Computed values

Task: estimate the LAK ΔSCF on r2SCAN geometries result for a Ga atom (with a share of the trapped electrons; neighbours O at 1.83, 1.88 and 1.89 Å; nearest metal In at 2.57 Å; 2.67 Å from the defect) at an O vacancy holding one H (charge -1; as H on metal; the missing O was bonded to 2 Ga and 1 Zn; nearest metals Zn at 1.9 Å, Ga at 2.0 Å, Ga at 2.7 Å, Ga at 3.2 Å and In at 3.4 Å) in amorphous phase of In-Ga-Zn-O with 1:3:2 cation stoichiometry (remark: not checked against measurements; a learned potential made the glass; metals trap two of the electrons, and in HSE06 such forms are almost never as stable as charge +1; without the cell's charged background, about 0.2 eV higher per unit of positive charge).
Answer: core-level Ga 2p binding-energy shift (relative to its element's mean in the defect-free film) -0.80 eV

Task: estimate the HSE06 ΔSCF on r2SCAN geometries result for a Ga atom (with a share of the trapped electrons; neighbours O at 1.84, 1.87 and 1.90 Å; nearest metal In at 2.61 Å; 1.88 Å from the defect) at an O vacancy (charge 0; the missing O was bonded to 2 In and 1 Ga; nearest metals In at 1.5 Å, Ga at 1.9 Å, Zn at 3.0 Å, In at 3.1 Å and Ga at 3.4 Å) in amorphous InGaZnO4 of low density (4.75 g/cm³) (remark: not checked against measurements; a learned potential made the glass; includes a lasting rearrangement of the glass).
Answer: core-level Ga 2p binding-energy shift (relative to its element's mean in the defect-free film) -0.55 eV

Q: What does r2SCAN ΔSCF give for a Ga atom (neighbours O at 1.80, 1.85, 1.89 and 1.89 Å; nearest metal Ga at 2.91 Å; 2.92 Å from the defect) at interstitial H (charge +1; as a hydroxyl; nearest metals Ga at 2.6 Å, Zn at 2.6 Å, Ga at 2.6 Å, Ga at 2.9 Å and Ga at 3.3 Å) in amorphous phase of In-Ga-Zn-O with 2:3:1 cation stoichiometry (remark: not checked against measurements; a learned potential made the glass; without the cell's charged background, about 0.2 eV higher per unit of positive charge)?
A: The core-level Ga 2p binding-energy shift (relative to its element's mean in the defect-free film) is 0.52 eV.

Q: What does r2SCAN ΔSCF give for a Ga atom (with a share of the trapped electrons; neighbours O at 1.80, 1.81 and 1.83 Å; nearest metal Zn at 3.08 Å; 2.48 Å from the defect) at an O vacancy (charge 0; the missing O was bonded to 1 Ga and 3 Zn; nearest metals Zn at 1.4 Å, Zn at 1.6 Å, Zn at 2.0 Å, Ga at 2.5 Å and Zn at 2.9 Å) in amorphous phase of In-Ga-Zn-O with 1:3:6 cation stoichiometry (remark: not checked against measurements; a learned potential made the glass)?
A: The core-level Ga 2p binding-energy shift (relative to its element's mean in the defect-free film) is 0.69 eV.

Task: estimate the r2SCAN ΔSCF on HSE06 geometries result for a Ga atom (bonded to 3 O at 1.83 to 1.86 Å and 1 In at 2.71 Å; 1.8 Å from the defect's centre; 1.1 Å into the amorphous In3GaZn2O8 from the interface) at an O vacancy (charge 0; 0.1 Å into the amorphous In3GaZn2O8 from the interface) in a stack of all-amorphous Al₂O₃-on-In₃GaZn₂O₈ stack (remark: atoms' shifts narrowly missed their lab check; one small model of the interface; not converged with the cell's size).
Answer: core-level Ga 2p binding-energy shift (relative to the same atom without the defect) -0.13 eV

Q: What does HSE06 ΔSCF give for a Ga atom (bonded to 4 N at 1.92 to 1.97 Å; 0.8 Å into the GaN from the interface at the Ga face (0001) of GaN) in a stack of Si3N4 on the polar faces of GaN (remark: atoms' shifts narrowly missed their lab check; one small model of the interface)?
A: The core-level Ga 2p binding-energy shift (relative to the mean line inside the GaN) is 0.13 eV.

Task: estimate the HSE06 ΔSCF result for a Ga atom (bonded to 1 O at 1.89 Å and 3 N at 1.94 to 1.97 Å; 0.8 Å into the GaN from the interface at the Ga face (0001) of GaN) in a stack of GaN(0001) with an overlayer of HfO₂ (remark: atoms' shifts narrowly missed their lab check; one small model of the interface).
Answer: core-level Ga 2p binding-energy shift (relative to the mean line inside the GaN) 0.20 eV

Task: estimate the HSE06 ΔSCF on r2SCAN geometries result for the complex formed by interstitial H and a N substitutional on O in beta-Ga₂O₃ (charge 0, on the O site with 3 Ga at 1.84 to 1.94 Å, atom: Ga with 3 O at 1.83 to 1.89 Å and 1 N at 1.88 Å, 1.9 Å from the defect) (remark: such values missed their lab check, which had only other elements).
Answer: core-level Ga 2p binding-energy shift (relative to the same site in the perfect crystal) -0.21 eV and core-level Ga 2p binding-energy shift (relative to the mean over Ga's sites in the perfect crystal) -0.16 eV

Task: estimate the PBEsol ΔSCF on HSE06 geometries result for a Ga atom (bonded to 3 O at 1.85 to 1.98 Å and 1 Zn at 2.48 Å; 5.2 Å from the defect's centre; 1.1 Å into the amorphous In3GaZn2O8 from the interface) at an O vacancy with added H (charge +1; 0.4 Å into the amorphous HfO2 from the interface) in a stack of all-amorphous HfO₂-on-In₃GaZn₂O₈ stack (remark: atoms' shifts narrowly missed their lab check; one small model of the interface; atoms move off their sites; the passivant doesn't stay bonded at the defect).
Answer: core-level Ga 2p binding-energy shift (relative to the mean line inside the amorphous In3GaZn2O8 without the defect) -0.09 eV, initial-state part of the Ga 2p shift (relative to the mean line inside the amorphous In3GaZn2O8 without the defect) 0.48 eV and final-state (screening) part of the Ga 2p shift (relative to the mean line inside the amorphous In3GaZn2O8 without the defect) -0.57 eV

Q: What does HSE06 ΔSCF on r2SCAN geometries give for a Ga atom (neighbours O at 1.81, 1.83 and 1.91 Å; H at 1.59 Å; nearest metal Zn at 2.87 Å; 1.59 Å from the defect) at an O vacancy holding one H (charge +1; as H on metal; the missing O was bonded to 2 Ga and 1 Zn; nearest metals Ga at 1.7 Å, Zn at 1.8 Å, Ga at 3.0 Å, Zn at 3.5 Å and Zn at 3.5 Å) in amorphous Ga-Zn oxide (Ga:Zn = 1:5) (remark: not checked against measurements; a learned potential made the glass; includes a lasting rearrangement of the glass; without the cell's charged background, about 0.2 eV higher per unit of positive charge)?
A: The core-level Ga 2p binding-energy shift (relative to its element's mean in the defect-free film) is 0.17 eV.

Q: What does HSE06 ΔSCF on r2SCAN geometries give for a Ga atom (neighbours O at 1.84, 1.86, 1.87 and 1.89 Å; nearest metal Ga at 3.02 Å; 3.1 Å from the defect) at interstitial H (charge +1; as a hydroxyl; nearest metals In at 2.7 Å, Ga at 2.7 Å, In at 2.7 Å, Ga at 2.8 Å and In at 2.9 Å) in amorphous indium-gallium oxide (1:1 In:Ga) (remark: not checked against measurements; a learned potential made the glass; includes a lasting rearrangement of the glass; without the cell's charged background, about 0.2 eV higher per unit of positive charge)?
A: The core-level Ga 2p binding-energy shift (relative to its element's mean in the defect-free film) is 0.37 eV.

Task: estimate the LAK ΔSCF on r2SCAN geometries result for a Ga atom (neighbours O at 1.79, 1.87, 1.89 and 2.01 Å; nearest metal Zn at 2.77 Å; 2.5 Å from the defect) at an O vacancy (charge +2; the missing O was bonded to 3 Ga; nearest metals Ga at 2.5 Å, Ga at 2.7 Å, Ga at 3.3 Å, Zn at 3.3 Å and Zn at 3.4 Å) in amorphous In-Ga-Zn oxide (In:Ga:Zn = 1:2:1) (remark: not checked against measurements; a learned potential made the glass; includes a lasting rearrangement of the glass; without the cell's charged background, about 0.2 eV higher per unit of positive charge).
Answer: core-level Ga 2p binding-energy shift (relative to its element's mean in the defect-free film) 0.97 eV

Q: What does r2SCAN ΔSCF give for a Ga atom (neighbours O at 1.81, 1.84, 1.86 and 1.88 Å; nearest metal Zn at 2.79 Å; 2.88 Å from the defect) at an O vacancy (charge +2; the missing O was bonded to 2 Ga and 2 Zn; nearest metals Zn at 1.6 Å, Zn at 2.1 Å, Ga at 2.4 Å, Ga at 2.9 Å and Zn at 3.1 Å) in amorphous gallium-zinc oxide (1:2 Ga:Zn) (remark: not checked against measurements; a learned potential made the glass; includes a lasting rearrangement of the glass; without the cell's charged background, about 0.2 eV higher per unit of positive charge)?
A: The core-level Ga 2p binding-energy shift (relative to its element's mean in the defect-free film) is 0.12 eV.

Task: estimate the LAK ΔSCF on r2SCAN geometries result for the nearest metal to an H on metal at interstitial H (charge -1) in amorphous In-Ga-Zn oxide (In:Ga:Zn = 1:1:4) (remark: not checked against measurements; a learned potential made the glass; without the cell's charged background, about 0.2 eV higher per unit of positive charge; some sites include a lasting rearrangement of the glass; most sites probably have a lower form).
Answer: core-level Ga 2p binding-energy shift (relative to its element's mean in the defect-free film, mean over 4 sites where that is Ga) -0.13 eV, core-level Ga 2p binding-energy shift (relative to its element's mean in the defect-free film, lowest of 4 sites where that is Ga) -0.40 eV, core-level Ga 2p binding-energy shift (relative to its element's mean in the defect-free film, highest of 4 sites where that is Ga) 0.34 eV, core-level Zn 2p binding-energy shift (relative to its element's mean in the defect-free film, mean over 10 sites where that is Zn) 0.19 eV, core-level Zn 2p binding-energy shift (relative to its element's mean in the defect-free film, lowest of 10 sites where that is Zn) -0.02 eV and core-level Zn 2p binding-energy shift (relative to its element's mean in the defect-free film, highest of 10 sites where that is Zn) 0.47 eV

Q: What does LAK ΔSCF on r2SCAN geometries give for a Ga atom (neighbours O at 1.83, 1.84 and 1.92 Å; H at 1.60 Å; nearest metal Ga at 2.97 Å; 1.6 Å from the defect) at an O vacancy holding one H (charge +1; as H on metal; the missing O was bonded to 1 In, 1 Ga and 1 Zn; nearest metals Ga at 1.6 Å, In at 2.1 Å, Zn at 2.4 Å, Zn at 3.2 Å and Zn at 3.3 Å) in amorphous phase of In-Ga-Zn-O with 1:1:2 cation stoichiometry (remark: not checked against measurements; a learned potential made the glass; without the cell's charged background, about 0.2 eV higher per unit of positive charge)?
A: The core-level Ga 2p binding-energy shift (relative to its element's mean in the defect-free film) is 0.27 eV.

Q: What does HSE06 ΔSCF on r2SCAN geometries give for a Ga atom (neighbours O at 1.82, 1.91, 1.95, 1.95 and 2.25 Å; nearest metal Zn at 2.98 Å) in amorphous In-Ga-Zn oxide (In:Ga:Zn = 2:1:2) (defect-free, quenched sample 2) (remark: not checked against measurements; a learned potential made the glass)?
A: The core-level Ga 2p binding-energy shift (relative to its element's mean in the defect-free film) is 0.10 eV.

Q: What does HSE06 ΔSCF on r2SCAN geometries give for a Ga atom (neighbours O at 1.88, 1.88, 1.88, 2.05 and 2.10 Å; nearest metal Zn at 2.95 Å) in amorphous In-Ga-Zn oxide (In:Ga:Zn = 2:2:1) (defect-free, quenched sample 2) (remark: not checked against measurements; a learned potential made the glass)?
A: The core-level Ga 2p binding-energy shift (relative to its element's mean in the defect-free film) is 0.05 eV.

Task: estimate the LAK ΔSCF on r2SCAN geometries result for the metal atom (of those within 4 Å) whose 1s level changes most at interstitial H (charge +1) in amorphous Ga-Zn oxide (Ga:Zn = 5:1) (remark: not checked against measurements; a learned potential made the glass; without the cell's charged background, about 0.2 eV higher per unit of positive charge; some sites include a lasting rearrangement of the glass).
Answer: core-level Ga 2p binding-energy shift (relative to its element's mean in the defect-free film, mean over 4 sites where that is Ga) 0.20 eV, core-level Ga 2p binding-energy shift (relative to its element's mean in the defect-free film, lowest of 4 sites where that is Ga) -0.09 eV, core-level Ga 2p binding-energy shift (relative to its element's mean in the defect-free film, highest of 4 sites where that is Ga) 0.52 eV, core-level Zn 2p binding-energy shift (relative to its element's mean in the defect-free film, mean over 4 sites where that is Zn) 0.22 eV, core-level Zn 2p binding-energy shift (relative to its element's mean in the defect-free film, lowest of 4 sites where that is Zn) -0.57 eV and core-level Zn 2p binding-energy shift (relative to its element's mean in the defect-free film, highest of 4 sites where that is Zn) 0.99 eV

Task: estimate the LAK ΔSCF on r2SCAN geometries result for a Ga atom (neighbours O at 1.83, 1.84, 1.85 and 1.88 Å; nearest metal In at 3.20 Å) in amorphous In-Ga-Zn oxide (In:Ga:Zn = 10:1:1) (defect-free, quenched sample 4) (remark: not checked against measurements; a learned potential made the glass).
Answer: core-level Ga 2p binding-energy shift (relative to its element's mean in the defect-free film) 0.30 eV

Task: estimate the HSE06 ΔSCF on r2SCAN geometries result for an indium–arsenic divacancy in CuAu-I ordered InGaAs₂ (P4̄m2, No. 115) (In and Ga in alternate (001) planes (the real alloy is mostly random), charge 0, atom: Ga with 3 As at 2.40 to 2.42 Å, 3.1 Å from the defect) (remark: such values missed their lab check, which had only other elements; one k-point can split like atoms by about 0.3 eV).
Answer: core-level Ga 2p binding-energy shift (relative to the perfect crystal) 0.56 eV

Q: What does HSE06 ΔSCF on r2SCAN geometries give for a Ga atom (neighbours O at 1.78, 1.83, 1.87 and 1.88 Å; nearest metal In at 3.01 Å) in amorphous indium-gallium oxide (3:1 In:Ga) (quenched structure 4, no defects) (remark: not checked against measurements; a learned potential made the glass)?
A: The core-level Ga 2p binding-energy shift (relative to its element's mean in the defect-free film) is 0.05 eV.

Q: What does PBEsol ΔSCF on r2SCAN geometries give for interstitial H in cubic GaAs (charge -1, atom: Ga with 1 H at 1.66 Å and 4 As at 2.44 to 2.91 Å, 1.7 Å from the defect) (remark: such values missed their lab check, which had only other elements; one k-point can split like atoms by about 0.3 eV)?
A: The core-level Ga 2p binding-energy shift (relative to the perfect crystal) is -0.68 eV.

Task: estimate the r2SCAN ΔSCF result for a Ga atom (with a share of the trapped electrons; neighbours O at 1.88, 1.89 and 1.99 Å; nearest metal In at 2.80 Å; 1.66 Å from the defect) at an O vacancy (charge 0; the missing O was bonded to 2 In, 1 Ga and 1 Zn; nearest metals Ga at 1.7 Å, In at 2.0 Å, In at 2.2 Å, Zn at 2.2 Å and Zn at 3.1 Å) in amorphous phase of In-Ga-Zn-O with 2:1:1 cation stoichiometry (remark: not checked against measurements; a learned potential made the glass; it may ionize in a larger cell).
Answer: core-level Ga 2p binding-energy shift (relative to its element's mean in the defect-free film) -0.33 eV

Q: What does HSE06 ΔSCF give for a Ga atom (bonded to 3 N at 1.96 to 2.00 Å; 1.9 Å from the defect's centre; 1.6 Å into the GaN from the interface at the N face (000-1) of GaN) at an N vacancy (charge 0; spin moment 1 μB; 0.9 Å into the GaN from the interface at the N face (000-1) of GaN) in a stack of Al₀.₂₅Ga₀.₇₅N grown pseudomorphically on GaN(0001) (remark: atoms' shifts narrowly missed their lab check; one small model of the interface; the alloy is an ordered stand-in; the mean of any spin-split line)?
A: The core-level Ga 2p binding-energy shift (relative to the mean line inside the GaN without the defect) is -0.29 eV.

Task: estimate the r2SCAN ΔSCF result for the complex formed by a Ga substitutional on In and a C substitutional on O in bixbyite In₂O₃ (Ia3̄, No. 206) (charge +2, on the In site with 6 O at 2.13 to 2.23 Å, atom: Ga with 3 O at 1.87 to 1.89 Å and 1 C at 1.90 Å, part of the defect) (remark: such values missed their lab check, which had only other elements; less sure, as charge may have moved towards the hole).
Answer: core-level Ga 2p binding-energy shift (relative to Ga on In's site at charge 0) 0.65 eV and final-state (screening) part of the Ga 2p shift (relative to Ga on In's site at charge 0) -0.64 eV

Q: What does r2SCAN ΔSCF give for a Ga atom (neighbours O at 1.81, 1.84, 1.86 and 1.86 Å; nearest metal In at 3.04 Å) in amorphous phase of In-Ga-Zn-O with 4:2:3 cation stoichiometry (quenched structure 2, no defects) (remark: not checked against measurements; a learned potential made the glass)?
A: The core-level Ga 2p binding-energy shift (relative to its element's mean in the defect-free film) is 0.04 eV.

Q: What does LAK ΔSCF on r2SCAN geometries give for a Ga atom (neighbours O at 1.82, 1.84, 1.89 and 1.91 Å; nearest metal Ga at 3.24 Å; 2.31 Å from the defect) at interstitial H (charge +1; as a hydroxyl; nearest metals Ga at 2.2 Å, Ga at 2.3 Å, Ga at 2.6 Å, Ga at 2.8 Å and Ga at 3.4 Å) in amorphous gallium-zinc oxide (2:1 Ga:Zn) (remark: not checked against measurements; a learned potential made the glass; without the cell's charged background, about 0.2 eV higher per unit of positive charge)?
A: The core-level Ga 2p binding-energy shift (relative to its element's mean in the defect-free film) is 0.07 eV.

Task: estimate the LAK ΔSCF on r2SCAN geometries result for a Ga atom (neighbours O at 1.86, 1.90, 1.97 and 2.03 Å; H at 1.67 Å; nearest metal Zn at 2.94 Å; 1.67 Å from the defect) at an O vacancy holding two H (charge +2; as one H on metal and a hydroxyl; the missing O was bonded to 3 In and 1 Ga; nearest metals Ga at 1.7 Å, In at 2.3 Å, In at 2.6 Å, In at 2.9 Å and In at 3.3 Å) in amorphous phase of In-Ga-Zn-O with 3:1:1 cation stoichiometry (remark: not checked against measurements; a learned potential made the glass; without the cell's charged background, about 0.2 eV higher per unit of positive charge).
Answer: core-level Ga 2p binding-energy shift (relative to its element's mean in the defect-free film) 0.16 eV

Task: estimate the HSE06 ΔSCF on r2SCAN geometries result for a Ga atom (with a share of the trapped electrons; neighbours O at 1.89, 1.90 and 1.95 Å; nearest metal In at 2.62 Å; 3.42 Å from the defect) at interstitial H (charge -1; as a hydroxyl; nearest metals Ga at 2.3 Å, Ga at 2.6 Å, Ga at 2.7 Å, In at 2.8 Å and Ga at 3.1 Å) in amorphous In-Ga oxide (In:Ga = 1:2) (remark: not checked against measurements; a learned potential made the glass; metals trap two of the electrons, and in HSE06 such forms are almost never as stable as charge +1; includes a lasting rearrangement of the glass; without the cell's charged background, about 0.2 eV higher per unit of positive charge).
Answer: core-level Ga 2p binding-energy shift (relative to its element's mean in the defect-free film) -0.66 eV

Q: What does HSE06 ΔSCF give for a Ga atom (bonded to 4 N at 1.94 to 1.98 Å; 1.6 Å into the GaN from the interface) in a stack of GaN(11̄00) with an overlayer of SiO₂ (remark: atoms' shifts narrowly missed their lab check; one small model of the interface)?
A: The core-level Ga 2p binding-energy shift (relative to the mean line inside the GaN) is 0.43 eV.

Q: What does HSE06 ΔSCF give for a Ga atom (bonded to 4 O at 1.85 to 1.87 Å; 5.2 Å into the amorphous InGaZnO4 from the interface) in a stack of all-amorphous SiO₂-on-InGaZnO₄ stack (remark: atoms' shifts narrowly missed their lab check; one small model of the interface)?
A: The core-level Ga 2p binding-energy shift (relative to the mean line inside the amorphous InGaZnO4) is 0.16 eV.

Task: estimate the PBEsol ΔSCF on HSE06 geometries result for a Ga atom (bonded to 3 O at 1.80 to 1.82 Å and 1 F at 1.88 Å; bonded to the added F; 3.3 Å into the amorphous InGaZnO4 from the interface) at an O vacancy with added F (charge +1; 2.6 Å into the amorphous InGaZnO4 from the interface) in a stack of all-amorphous HfO₂-on-InGaZnO₄ stack (remark: atoms' shifts narrowly missed their lab check; one small model of the interface; includes a wider rearrangement of the stack).
Answer: core-level Ga 2p binding-energy shift (relative to the same atom without the defect) 0.71 eV, initial-state part of the Ga 2p shift (relative to the same atom without the defect) 0.60 eV and final-state (screening) part of the Ga 2p shift (relative to the same atom without the defect) 0.11 eV